formula & symmetry & system & method & calculated bandgap [eV] & experimental value \\
\hline
SrMgLaIn & F-43m & (110) surface, 5.6 Å film & DFT (PBEsol) & 0.00 & - \\
Ni2AgCuIn8 & P422, no. 89 & (110) face, 4.6 Å slab & PBEsol+DMFT & 0.00 & - \\
Pd8AgZn2 & - & thin (010)-oriented layer, ≈10-Å-thick layer with the outermost Pd substituted by Ni, indices in the ordered crystal's lattice basis & hybrid DFT (HSE06) & 0.00 & - \\
NiCu4Al2 & Cm, no. 8 & (010) face, 8.9 Å slab & HSEsol & 0.00 & - \\
Y2CuO4 & Cmce, no. 64 & (110) face, 9.8 Å slab & hybrid DFT (HSE06) & 0.95 & - \\
Co2Pt2NiAl & - & thin (110)-oriented layer, thickness: approx. 8 Å & hybrid DFT (HSE06) & 0.00 & - \\
Al2O3 & C2/c & (010) surface, 11.5 Å film & hybrid DFT (HSE06) & 5.30 & bulk Al2O3 (phase not stated): band gap 8.8 eV \\
antifluorite Ca2Sn & - & (311) face, 11.3 Å slab & DFT (r2SCAN) & 0.00 & bulk Ca2Sn (Pnma): band gap 0.9 eV (298 K) \\
Pb4SnSeTe4 & R-3m, no. 166 & (11-20) face, 6.7 Å slab & DFT (r2SCAN) & 0.00 & - \\
Ti3ZnN & P6_3/mmc, no. 194 & (10-10) face, 19.6 Å slab & hybrid DFT (HSE06) & 0.00 & - \\
CsSnBi & P6_3mc, no. 186 & (10-10) face, 4.0 Å slab & hybrid DFT (HSE06) & 0.68 & - \\
In8N4P2SbAs & P1, no. 1 & - & DFT (r2SCAN) & 0.00 & - \\